Computed values

MoF6 adsorbed on amorphous Al2O3 with 7.2 F per nm², non-dissociative adsorption, θ = 0.90 nm⁻²
functional: r2SCAN+rVV10
remark: one small patch, and a learned potential made the glass; the surface is metastable, as it has a lower form; at best metastable, as a reacted form is lower in r2SCAN+rVV10
shortest bond from adsorbate F to surface Al: 1.95 Å
largest change in Mo-F bond length on adsorption: 0.118 Å